DFT results

| formula | case | functional | remark | result |
|---|---|---|---|---|
| short-circuited metal-insulator-metal stack (metal: Mo(110), insulator: wurtzite Al0.67Sc0.33N(0001)) | 8 cation planes thick, ordered alloy with zigzag chains of the rarer cation, bcc Mo strained to fit the film, abrupt single-domain model, polarized from bottom to top, with one N vacancy in the layer of cation plane 3 from the bottom, one per 83 Å², neutral cell | LDA on r²SCAN+rVV10 geometries | not checked against measurements | energy of vacancy formation (uncorrected, N2 reservoir at 0 K) 4.67 eV |
| short-circuited Ru(0001)/ZrO2(111)/Ru(0001) capacitor with a polar Pca2_1 film | 6 cation planes thick, hcp Ru strained to fit the film, abrupt single-domain model, polarization counted from cubic fluorite, polarized from bottom to top, with one O vacancy just under cation plane 6 from the bottom (by its place in the cubic fluorite), on a site that is fourfold in the bulk, one per 46 Å², neutral cell | PBEsol with a finer k-mesh on r²SCAN+rVV10 geometries | not checked against measurements; includes a slide or shear of the stack; includes the electrode's rearranging | energy of vacancy formation (uncorrected, O2 reservoir at 0 K) 5.11 eV |